DFT results

Crystal; Space group; Functional; Result
TlCeZnTe3; Cmcm; r²SCAN+rVV10 shifted to the HSE06 gap; "theoretical offset of the absorption onset above the band gap 0.61 eV; direct optical absorption onset E_onset at 10 μm⁻¹ 3.41 eV; linear absorption coefficient (direct transitions, 589 nm) 0.00 per μm; ideal solar cell efficiency for a 0.5 μm thick absorber with direct absorption only 7.6 %"
W2MnFe3; R-3m; DFT (r2SCAN); "average QTAIM atomic volume of W 16.4 Å^3; average QTAIM atomic volume of Mn 10.7 Å^3; average QTAIM atomic volume of Fe 11.2 Å^3"
Cu5ZnGe; C2/c; DFT (r2SCAN); "3d orbital population per Cu atom (occupied states) 9.8; centroid of the occupied Cu 3d PDOS (E_F = 0) -3.27 eV; 3d orbital population per Zn atom (occupied states) 10; centroid of the occupied Zn 3d PDOS (E_F = 0) -7.56 eV; 4s orbital population per Ge atom (occupied states) 1.6; centroid of the occupied Ge 4s PDOS (E_F = 0) -9.02 eV"
Mo12Ga2AlSi; Pmmm; DFT (r2SCAN); "Im ε_inter at ħω = 0.5 eV 59; Im ε_inter at ħω = 0.75 eV 57; Im ε_inter at ħω = 1 eV 46; Im ε_inter at ħω = 1.25 eV 43; Im ε_inter at ħω = 1.5 eV 39; Im ε_inter at ħω = 2 eV 31"
SrLa2Zn9; R-3m; DFT (r2SCAN); density of states at the Fermi level 0.52 per eV per atom
CeAm2N3; Immm; DFT (r2SCAN); "5d orbital population per Ce atom (occupied states) 1.6; centroid of the occupied Ce 5d PDOS (E_F = 0) -2.78 eV; 4f orbital population per Ce atom (occupied states) 0.9; centroid of the occupied Ce 4f PDOS (E_F = 0) -1.34 eV; 6d orbital population per Am atom (occupied states) 1.4; centroid of the occupied Am 6d PDOS (E_F = 0) -2.64 eV"
Zr12Co6Bi; Im-3; DFT (r2SCAN); volume per atom 19.5 Å3/atom
NiPd5As; P4/mmm; DFT (r2SCAN); density of states at the Fermi level 0.37 per eV per atom
LiFe2Cl6; C2; r²SCAN+U+rVV10; "energy above the convex hull 74 meV per atom; ρ_calc 2.59 g/cc"
BaCaZn17; R3m; DFT (r2SCAN); E_f -0.17 eV atom⁻¹
YZrRuIr; F-43m; DFT (r2SCAN); "400–700 nm absorption cross section per volume of a sphere in water in the small-particle limit 16 μm²/μm³; 700–1350 nm absorption cross section per volume of a sphere in water in the small-particle limit 4.6 μm²/μm³"
K2La2US6; C2/m; r²SCAN+rVV10; "potassium electric field gradient (V_zz) -1.20 ×10²¹ V/m²; η_Q(K) 0.09; magnitude of the K quadrupole coupling constant 1.74 MHz; K NQR frequency ν_NQR (highest line) 0.873 MHz; lanthanum electric field gradient (V_zz) 8.22 ×10²¹ V/m²; η_Q(La) 0.03"